Simulation summary

[v2-sregTM] CaNiSb2 (P4/nmm), Va_Sb (q = 0) (4-fold site), 32-atom cell: DOS within ~0.4 eV of EF = 0.591 states/eV per atom